Calculated properties

An ordered alloy with P on 1 of 8 As sites in GaAs (space group F-43m) (neutral Ga8As7P cell of symmetry F-43m, in tension along [111], other stresses relaxed) was studied in r²SCAN, where its bond distance r_Ga–P (bond with the largest elongation, ε_tensile = 0%) equals 2.397 Å, its bond distance r_Ga–P (bond with the largest elongation, ε_tensile = 1%) equals 2.413 Å, its bond distance r_Ga–P (bond with the largest elongation, ε_tensile = 2.5%) equals 2.438 Å, its bond distance r_Ga–P (bond with the largest elongation, ε_tensile = 5%) equals 2.486 Å, its bond distance r_Ga–P (bond with the largest elongation, ε_tensile = 7.5%) equals 2.543 Å and its bond distance r_Ga–P (bond with the largest elongation, ε_tensile = 10%) equals 2.609 Å.